Calculated properties

compound; space group; method; theoretical lowest direct band-gap energy E_dir [eV]
calcium hafnium selenide Ca₂HfSe₄; I4/mmm, #139; HSE12; 1.255
TiPtSi; F-43m; DD-r2SCANH; 2.378